When niobium [Fddd, #70] is calculated with OFR2, the computed bandgap is 0.00 eV. Measurements on Nb (Im-3m) find a band gap of 0 eV (a metal, no gap).
When Ti₄RhCu [P4/mmm, #123] is calculated with HISS, the electronic density of states near the Fermi level (within about 0.2 eV) is 0.364 states/eV per atom.
When CsGaPH [P3m1, #156] is calculated with r2SCAN+D4, the electron band mass is 0.17 m_e.
When AlGaV₂O₈ [C2/m, #12] is calculated with r2SCAN meta-GGA (remark: doubtful), the electron band mass is 5.25 m_e.
We ran r2SCAN+D3(BJ) on In3GaSe4 [R3m] (+3% biaxial strain in the (0001) plane) and found that its lowest zone-center optical phonon frequency (negative if imaginary) is 18.89 cm^-1.
We ran r2SCAN meta-GGA on AgSbS [Pnma] (remark: doubtful) and found that its electron band mass is 0.08 m_e.
When MgZnO₂ [P4̄m2, #115] (+1% (001) biaxial strain) is calculated with HSE06 hybrid DFT, the computed bandgap is 3.46 eV. In the lab, Mg0.5Zn0.5O (alloy) shows a band gap of 4.5 eV (film, metastable solid solution).
When InHCl [I4/mmm] (at 2 GPa) is calculated with DFT-LDA, the volume is 19.1 Å3/atom.